DFT results

compound; symmetry; system; theory; remark; result
Ta3Au4; #139; -; DFT-r2SCAN; -; "calculated density 17.97 g/cm³; E_hull (compound itself excluded from the hull) 13 meV/atom; cohesion energy 5.48 eV per atom; D(EF) 0.44 per eV per atom"
YCdScTe4; #74; (010) facet; r2SCAN+rVV10; -; surface energy γ 0.65 J m-2
SrZr4CN4; #166; (0001) facet; DFT-r2SCAN; on (0001), N next to Sr, H to N and Sr; "activation barrier Ea for NH3(ads) dissociation calculated with the r2SCAN functional 0.43 eV; r2SCAN saddle-point energy for NH3 dissociation -0.5 eV"
χ-phase Hf5Re24; -; -; DFT-r2SCAN; -; "calculated density 19.42 g/cm³; E_hull (compound itself excluded from the hull) -60 meV/atom; cohesion energy 7.63 eV per atom; D(EF) 0.78 per eV per atom"
TiWO4; P21/c; -; DFT-HSE06; -; calculated smallest valence-to-conduction band separation at the same k-point 0.75 eV
WIr2; Cmcm; -; r2SCAN, from the Fermi surface; -; mean intraband plasma frequency 4.37 eV
PbSc2S4; Cmcm; -; DFT-r2SCAN; -; formation enthalpy -1.75 eV per atom
CsLaTh2O6; #12; (001) facet; DFT-r2SCAN; -; "ionization energy (IE) calculated with a semilocal XC functional 1.96 eV; CBM depth below vacuum (semi-local functional) -1.36 eV"
AgCu2AsS4; #121; -; HSE06+D3; -; calculated band gap 1.57 eV
Rh5AgIn6; #47; (113) facet; r2SCAN+rVV10; -; work function 4.70 eV
Sc16Pt7Ge8; #1; -; DFT-r2SCAN; -; "calculated density 7.34 g/cm³; E_hull (compound itself excluded from the hull) 36 meV/atom; cohesion energy 5.45 eV per atom; D(EF) 0.29 per eV per atom"
Li8HfO6; #148; -; DFT-r2SCAN; -; B0 106 GPa
PbSbF7; #4; -; DFT-r2SCAN; -; formation enthalpy -2.56 eV per atom
Mg8MoCd7Sn16As32; #81; -; r2SCAN+rVV10; -; formation enthalpy -0.26 eV per atom
Si3As2O9; #217; neutral O vacancy defect, at the O-rich extreme; DFT-r2SCAN; -; ΔEf 2.56 eV
BaGeF6; #166; -; DFT-HSE06; -; calculated smallest valence-to-conduction band separation at the same k-point 8.56 eV